First-principles data

1. F6 Li2 Pu1 (P-31m, trigonal): r²SCAN+U net magnetic moment μ 0.44 μ_B/atom
2. Ca5 Rh2 Sb1 (I4/mcm, tetragonal): r2SCAN net magnetic moment μ 0.06 μ_B/atom
3. MgTaTeO6 (P-31c): r2SCAN net magnetic moment μ 0.11 μ_B/atom
4. K1 Np1 O5 Ti1 (C2/c, monoclinic): r2SCAN net magnetic moment μ 0.25 μ_B/atom
5. Co4 Ga1 Ge3 La2 (P-4m2, tetragonal): r2SCAN net magnetic moment μ 0.00 μ_B/atom
6. Cr1 Fe1 P2 (Pmn21, orthorhombic): r2SCAN net magnetic moment μ 0.79 μ_B/atom
7. Co1 Pu1 Rb1 S3 (Cmcm, orthorhombic): r2SCAN net magnetic moment μ 0.00 μ_B/atom
8. Bi1 Ni1 O6 Sb1 (P42nm, tetragonal): r²SCAN+U net magnetic moment μ 0.00 μ_B/atom
9. La4Y3 (I4/mmm): r2SCAN net magnetic moment μ 0.09 μ_B/atom
10. Pb1 Pu1 Rb2 Te4 (P2/m, monoclinic): r²SCAN+rVV10 net magnetic moment μ 0.00 μ_B/atom
11. Al1 Au4 Mn1 (C2/m, monoclinic): r2SCAN net magnetic moment μ 0.00 μ_B/atom
12. Co1 In1 S3 Zr1 (Cmcm, orthorhombic): r2SCAN net magnetic moment μ 0.00 μ_B/atom